First-principles data

Within HSE06, the CaZnAl (100) surface (No. 44) (4.5 Å slab) is found to have a computed band gap of 0.0 eV.

BaNiO₂ (No. 152) was studied in OFR2, where its computed band gap equals 0.4 eV.

Within optB86b-vdW, the YGe (100) surface (No. 62) (15.8 Å slab) is found to have a computed band gap of 0.0 eV. In experiments on bulk YGe (Cmcm), the band gap is 0 eV (metallic, no gap).

Within PBEsol, the Au₂Al (010) surface (No. 36) (8.9 Å slab) is found to have a computed band gap of 0.0 eV. Experimentally, bulk Au2Al (phase not stated) has a band gap of 0 eV (metallic, no gap).

Within r2SCAN, the Y₂ScAlO₆ (112̄0) surface (No. 148) (8.2 Å slab) is found to have a computed band gap of 4.2 eV.

Within r2SCAN+SOC, the Sc₂Rh₆B (111) surface (No. 225) (9.1 Å slab) is found to have a computed band gap of 0.0 eV.

Within r2SCAN+SOC, the ScGeTe (100) surface (No. 129) (5.7 Å slab) is found to have a computed band gap of 0.0 eV.

Within HSE06, ordered Ru₂Si₂.₂₅Ge₀.₇₅ (No. 5) (remark: doubtful: the cells may differ in a second way, such as a distortion that only some of them made, so their differences needn't come from the stated change) is found to have a computed band gap of 1.0 eV.